Calculated properties

CuEuS₃Sm [Pnma, #62] | r2SCAN | average Sm Bader charge 1.89 e | average Eu Bader charge 1.53 e | average Cu Bader charge 0.39 e | average S Bader charge -1.27 e
CuGaMgRu [F-43m, #216] | r2SCAN | average Mg Bader charge 1.59 e | average Ru Bader charge -1.28 e | average Cu Bader charge -0.43 e | average Ga Bader charge 0.12 e